First-principles data

At the LMBJ level, monoclinic MgGeO3 (P21/m) (+3% uniaxial deformation along [010], cell otherwise fixed) shows a m_e* of 0.52 m_0.
At the PBEsol level, monoclinic Bi2Ba (P21/m) shows a ΔH_f of -0.70 eV/atom.
According to PBEsol, monoclinic CdNa2GeSe3Te (Cm) (cell parameters taken from Ag2CdGeSe3Te) has a theoretical electronic band gap of 0.80 eV.
At the SevenNet-0+D3(BJ) (machine-learned potential) level, rhombohedral Ti2LaNaO6 (R3) shows a ΔH_f of -3.14 eV/atom.
According to LDA, cubic HgCa3O (Pm-3m) has a lowest optical phonon frequency at Γ (imaginary shown as negative) of 82.36 1/cm.
According to MS2, paraelectric Al2BaO4 (uniaxial strain ∥ [0001]: +1.2%) has a theoretical electronic band gap of 4.36 eV. In experiments on unstrained Al2BaO4 (P63), the band gap is 5.8 eV (approximate).
According to WC, hexagonal GaYGe (P63/mmc) has an electronic density of states near the Fermi level (within about 0.2 eV) of 0.316 states/eV per atom.
At the HSE06 level, orthorhombic CrGa2TeO8 (Cmmm) ((001) plane strained biaxially by -1.2%) shows a net magnetic moment μ of 0.17 μB/atom.